First-principles data

| Compound | Symmetry | Case | Theory | Remark | Result | expt. |
|---|---|---|---|---|---|---|
| CsRb4Br5 | Immm | K incorporated on the Rb sublattice (site 2 of 2), 1/12 substitution | DFT (PBEsol) | - | substitution energy 0.06 eV | - |
| LaZr7Si4 | Immm | dopants close together | HSE06 hybrid DFT | - | DOS within ~0.4 eV of E_F 0.557 states/eV per atom | - |
| Hf2CrN3 | Immm | (001) surface, 9.2 Å film | PBEsol+SOC | - | workfunction 3.59 eV | - |
| WMo | - | (111)-cut slab, approx. thickness 7 Å, Ta instead of the outermost W | PBEsol+DMFT | - | maximum long-time d-shell magnetic moment in the paramagnetic phase 0.036 μB; largest instantaneous d-shell moment m_inst 1.746 μB; quasi-particle mass in units of the bare band mass 1.047 | - |
| In4TeSe2S | Pm | - | r2SCAN+D3(BJ) | - | average electron effective mass 0.14 m_e | - |
| Ga2PSb | C2/m | (010) face, 5.5 Å thick layer | HSE06 hybrid DFT | - | calculated energy gap 0.00 eV | - |
| HfZr2Ru3Co3Al3 | Imm2 | - | r2SCAN meta-GGA | - | arithmetic mean of the Voigt and Reuss shear moduli 111.4 GPa; modulus of elasticity (Hill average) 281.1 GPa; HfRuCoAl–ZrRuCoAl mixing energy (F-43m endmembers as reference) 0.278 meV per atom; ν_VRH 0.261; polycrystalline P-wave velocity 6.249 km/s; transverse acoustic velocity v_T in polycrystalline form 3.552 km/s | - |
| Heusler NbCo2Al | Fm-3m | (110) surface, 6.3 Å film | HSE12s | doubtful | workfunction 4.56 eV | - |
| IrRh2NiAl4 | R-3m | - | MACE-MPA-0 (machine-learned potential) | doubtful: the cell is unstable against strain in DFT | arithmetic mean of the Voigt and Reuss shear moduli 79.86 GPa; modulus of elasticity (Hill average) 211.6 GPa; C11 333.7 GPa; C12 144.4 GPa; C13 123.8 GPa; C33 359.1 GPa | - |
| Rb3KAu2Sb2 | Pm | Cs incorporated on the Rb sublattice (site 1 of 3), 1/12 substitution | r2SCAN meta-GGA | - | lattice parameter along the a axis 6.502 Å; unit cell dimension b 6.881 Å; cell length c 7.029 Å; average nearest-neighbor distance at the 15-coordinate dopant site 4.049 Å; per-atom volume change ΔV/V_0 0.759 % | - |
| Y5NiPb3 | P63/mcm | neutral Y-on-Ni antisite, relative to the pure elements, supercell of 36 atoms | HSE06 hybrid DFT | doubtful: it includes the strain energy of another functional's geometry | defect formation enthalpy ΔH_f 2.27 eV | - |
| CdHg2SeTe2 | Cmc21 | (010) face, 3.9 Å thick layer | r2SCAN+D4 | doubtful: it includes the strain energy of another functional's geometry | γ_surf 0.24 J/m2 | - |
| Lu2TiO5 | C2/c | neutral vacant Lu site, 32-atom host supercell | TM | - | net magnetic moment of the simulation cell (spin only) 1 μB; highest spin magnetic moment among all atomic sites 0.654 μB | - |
| HfTi4C5 | I4/mmm | - | PET-MAD-S 1.6 (machine-learned potential) | - | cell volume per atom 10.7 Å³ per atom | - |
| Y6GaSn2 | P-62m | - | SOGGA11 | - | DOS within ~0.4 eV of E_F 1.310 states/eV per atom | - |
| AlSb | P42/mnm | (001) face, 10.9 Å thick layer | HISS+SOC | - | valence band maximum below the vacuum level 5.31 eV | AlSb (phase not stated): ionisation energy 5.22 eV (photothreshold) |
| CaBi2O6 | P-31m | (11-20) face, 11.1 Å thick layer | DFT (PBEsol) | - | conduction band minimum below the vacuum level 6.40 eV | - |
| Ga8Se3S5 | P1 | Cl incorporated on the Se sublattice (site 1 of 3), 1/6 substitution | DFT-LDA | doubtful: it includes the strain energy of another functional's geometry | substitution energy 0.47 eV | - |
| Rb5KAsBi | P3m1 | - | DFT (PBEsol) | - | formation energy -0.30 eV per atom | - |
| Ga12Sn3Sb6TeS2 | Fmm2 | - | MACE-MPA-0+D3(BJ) (machine-learned potential) | - | formation energy -0.14 eV per atom | - |
| CsBe2I5 | C2 | neutral vacant Cs site, 32-atom host supercell | DFT (PBEsol) | doubtful: the moment doesn't fit the electron count, so bands are partly filled on this k-mesh | net magnetic moment of the simulation cell (spin only) 0.875 μB; highest spin magnetic moment among all atomic sites 0.057 μB | - |
| V2TaNbO8 | Immm | - | PBEsol+DMFT | - | maximum long-time d-shell magnetic moment in the paramagnetic phase 1.942 μB; largest instantaneous d-shell moment m_inst 2.154 μB | - |
| Sn5CGe4 | I-4 | - | r2SCAN meta-GGA | - | density 5.799 g/cm³; average nearest-neighbor distance 2.433 Å; lattice parameter along the a axis 9.312 Å; cell length c 5.918 Å; average Sn nearest-neighbor distance 2.316 Å | - |
| NbCrS5 | P21/m | freestanding sheet, N = 2 layers | DFT (PBEsol) | - | calculated energy gap 0.00 eV | - |